GGA-PBEsol run on Ir2Rh4Al3Ga3 (Pmmm), +1.6% uniaxial strain along [100] finished: E_strained − E_unstrained = 1.554 meV atom⁻¹, axial stress under uniaxial loading (tensile positive) = 1.874 GPa
r²SCAN run on CsZnAlP2 (C2/m) finished: enthalpy of formation = -0.61 eV atom⁻¹
rVV10 run on ZrTi3S8 (R-3m) finished: Voigt–Reuss–Hill shear modulus = 16.62 GPa, modulus of elasticity (Hill average) = 43.71 GPa, elastic tensor component C11 = 131.2 GPa, elastic tensor component C12 = 28.85 GPa, elastic tensor component C13 = 12.26 GPa, elastic tensor component C33 = 42.18 GPa
BEEF-vdW run on Ba2ZnSeO6 (Fm-3m), +2.4% uniaxial strain along [001] finished: E_strained − E_unstrained = 0.887 meV atom⁻¹, axial stress under uniaxial loading (tensile positive) = 1.105 GPa
GLLB-SC run on tetragonal perovskite SZO, at 12 GPa (remark: doubtful) finished: harmonic average of the effective mass of holes over crystal directions = 0.962 m_e
HSE run on Pt6CoSi7 (P4/mmm) finished: calculated Eg = 0.00 eV
GGA-PBEsol run on InGa2Al3As6 (P3m1) finished: enthalpy of formation = -0.33 eV atom⁻¹
SCAN run on HfZrSe2Te2 (P-3m1), +0.5% biaxial strain in the (0001) plane finished: density of electronic states g(E) within roughly 0.4 eV on either side of the Fermi level = 0.171 states/eV per atom
HSE run on ZnCd3S4 (Pm) finished: ρ_calc = 4.580 g/cc, average distance from each atom to its closest neighbor = 2.451 Å, a = 6.662 Å, lattice parameter b = 4.072 Å, c lattice constant = 7.095 Å, lattice angle β of the conventional cell = 90.08 degrees
DD-r2SCANH run on Ba3WO6 (Fm-3m), at 10 GPa finished: calculated min. direct gap = 4.892 eV
DFT-LDA run on NbSn4 (I-42m) finished: calculated Eg = 0.00 eV
HSE run on Cd2Be4Se3Te3 (P3m1) finished: calculated min. direct gap = 1.282 eV